Simulation summary

* Fe<sub>3</sub>O<sub>10</sub>P<sub>2</sub> (P2<sub>1</sub>/c), absolute temperature 300 K: r2SCAN+U frequency at which the normalised accumulated lattice thermal conductivity for 100 nm crystallites reaches 50% 73 cm^-1, frequency at which the normalised accumulated lattice thermal conductivity for 100 nm crystallites reaches 90% 220 cm^-1
* ZrHfON<sub>2</sub> (I4mm), absolute temperature 600 K: r2SCAN frequency at which the normalised accumulated lattice thermal conductivity for 100 nm crystallites reaches 50% 82 cm^-1, frequency at which the normalised accumulated lattice thermal conductivity for 100 nm crystallites reaches 90% 480 cm^-1
* AgNiIrF6 (P-31c), at 600 K: r2SCAN+U frequency at which the normalised accumulated lattice thermal conductivity for 100 nm crystallites reaches 50% 48 cm^-1, frequency at which the normalised accumulated lattice thermal conductivity for 100 nm crystallites reaches 90% 151 cm^-1
* Lu<sub>2</sub>CAt<sub>2</sub> (P-3m1), absolute temperature 300 K: r2SCAN+rVV10 frequency at which the normalised accumulated lattice thermal conductivity for 100 nm crystallites reaches 50% 56 cm^-1, frequency at which the normalised accumulated lattice thermal conductivity for 100 nm crystallites reaches 90% 111 cm^-1
* GeAs2-type silicon diphosphide, absolute temperature 600 K: r2SCAN+rVV10 frequency at which the normalised accumulated lattice thermal conductivity for 100 nm crystallites reaches 50% 106 cm^-1, frequency at which the normalised accumulated lattice thermal conductivity for 100 nm crystallites reaches 90% 204 cm^-1
* protoenstatite (magnesium metasilicate), absolute temperature 600 K: r2SCAN frequency at which the normalised accumulated lattice thermal conductivity for 100 nm crystallites reaches 50% 138 cm^-1, frequency at which the normalised accumulated lattice thermal conductivity for 100 nm crystallites reaches 90% 513 cm^-1
* ZnBa<sub>2</sub>As<sub>2</sub> (Cmc2<sub>1</sub>), absolute temperature 600 K: r2SCAN+rVV10 frequency at which the normalised accumulated lattice thermal conductivity for 100 nm crystallites reaches 50% 42 cm^-1, frequency at which the normalised accumulated lattice thermal conductivity for 100 nm crystallites reaches 90% 110 cm^-1
* tantalum trisulfide (P2<sub>1</sub>/m), absolute temperature 600 K: r2SCAN+rVV10 frequency at which the normalised accumulated lattice thermal conductivity for 100 nm crystallites reaches 50% 45 cm^-1, frequency at which the normalised accumulated lattice thermal conductivity for 100 nm crystallites reaches 90% 221 cm^-1
* Ga<sub>5</sub>P<sub>3</sub>Se<sub>3</sub> (Pmm2), absolute temperature 600 K: r2SCAN frequency at which the normalised accumulated lattice thermal conductivity for 100 nm crystallites reaches 50% 67 cm^-1, frequency at which the normalised accumulated lattice thermal conductivity for 100 nm crystallites reaches 90% 138 cm^-1
* TaCuO<sub>3</sub> (C2/m), absolute temperature 600 K: r2SCAN frequency at which the normalised accumulated lattice thermal conductivity for 100 nm crystallites reaches 50% 40 cm^-1, frequency at which the normalised accumulated lattice thermal conductivity for 100 nm crystallites reaches 90% 256 cm^-1
* Sr<sub>4</sub>OI<sub>6</sub> (P6<sub>3</sub>mc), absolute temperature 300 K: r2SCAN+rVV10 frequency at which the normalised accumulated lattice thermal conductivity for 100 nm crystallites reaches 50% 27 cm^-1, frequency at which the normalised accumulated lattice thermal conductivity for 100 nm crystallites reaches 90% 100 cm^-1
* TiMg<sub>3</sub>SrN<sub>4</sub> (Cm), absolute temperature 600 K: r2SCAN frequency at which the normalised accumulated lattice thermal conductivity for 100 nm crystallites reaches 50% 141 cm^-1, frequency at which the normalised accumulated lattice thermal conductivity for 100 nm crystallites reaches 90% 385 cm^-1
* Mn<sub>4</sub>ZnAgSe<sub>8</sub> (F-43m), absolute temperature 300 K: r2SCAN frequency at which the normalised accumulated lattice thermal conductivity for 100 nm crystallites reaches 50% 40 cm^-1, frequency at which the normalised accumulated lattice thermal conductivity for 100 nm crystallites reaches 90% 108 cm^-1
* FeMn<sub>2</sub>F<sub>6</sub> (P4<sub>2</sub>/mnm), absolute temperature 300 K: r2SCAN+U frequency at which the normalised accumulated lattice thermal conductivity for 100 nm crystallites reaches 50% 88 cm^-1, frequency at which the normalised accumulated lattice thermal conductivity for 100 nm crystallites reaches 90% 199 cm^-1
* manganese tetrafluoride (I4<sub>1</sub>/a), absolute temperature 600 K: r2SCAN+U frequency at which the normalised accumulated lattice thermal conductivity for 100 nm crystallites reaches 50% 49 cm^-1, frequency at which the normalised accumulated lattice thermal conductivity for 100 nm crystallites reaches 90% 204 cm^-1
* CrPSe<sub>4</sub> (C2/m), absolute temperature 300 K: r2SCAN+rVV10 frequency at which the normalised accumulated lattice thermal conductivity for 100 nm crystallites reaches 50% 43 cm^-1, frequency at which the normalised accumulated lattice thermal conductivity for 100 nm crystallites reaches 90% 118 cm^-1
* ordered Sr<sub>0.5</sub>Ca<sub>1.5</sub>Si (Pmc2<sub>1</sub>), absolute temperature 300 K: r2SCAN frequency at which the normalised accumulated lattice thermal conductivity for 100 nm crystallites reaches 50% 59 cm^-1, frequency at which the normalised accumulated lattice thermal conductivity for 100 nm crystallites reaches 90% 187 cm^-1
* beta-mercuric chromate, absolute temperature 300 K: r2SCAN frequency at which the normalised accumulated lattice thermal conductivity for 100 nm crystallites reaches 50% 51 cm^-1, frequency at which the normalised accumulated lattice thermal conductivity for 100 nm crystallites reaches 90% 350 cm^-1
* AlCa<sub>3</sub>Sb<sub>3</sub> (Pnma), absolute temperature 600 K: r2SCAN+rVV10 frequency at which the normalised accumulated lattice thermal conductivity for 100 nm crystallites reaches 50% 45 cm^-1, frequency at which the normalised accumulated lattice thermal conductivity for 100 nm crystallites reaches 90% 94 cm^-1
* BaLaAlO4 (P212121), at 600 K: r2SCAN frequency at which the normalised accumulated lattice thermal conductivity for 100 nm crystallites reaches 50% 55 cm^-1, frequency at which the normalised accumulated lattice thermal conductivity for 100 nm crystallites reaches 90% 275 cm^-1
* In<sub>2</sub>Ra<sub>3</sub>O<sub>5</sub>Cl<sub>2</sub> (I4/mmm), absolute temperature 300 K: r2SCAN frequency at which the normalised accumulated lattice thermal conductivity for 100 nm crystallites reaches 50% 58 cm^-1, frequency at which the normalised accumulated lattice thermal conductivity for 100 nm crystallites reaches 90% 334 cm^-1
* SnBa<sub>2</sub>CsS<sub>4</sub>Cl (I4/mcm), absolute temperature 600 K: r2SCAN+rVV10 frequency at which the normalised accumulated lattice thermal conductivity for 100 nm crystallites reaches 50% 38 cm^-1, frequency at which the normalised accumulated lattice thermal conductivity for 100 nm crystallites reaches 90% 106 cm^-1
* Gd<sub>3</sub>SbO<sub>3</sub> (C2/m), absolute temperature 600 K: r2SCAN frequency at which the normalised accumulated lattice thermal conductivity for 100 nm crystallites reaches 50% 52 cm^-1, frequency at which the normalised accumulated lattice thermal conductivity for 100 nm crystallites reaches 90% 164 cm^-1
* K2Mn3S4 (P2/c), at 300 K: r2SCAN frequency at which the normalised accumulated lattice thermal conductivity for 100 nm crystallites reaches 50% 51 cm^-1, frequency at which the normalised accumulated lattice thermal conductivity for 100 nm crystallites reaches 90% 148 cm^-1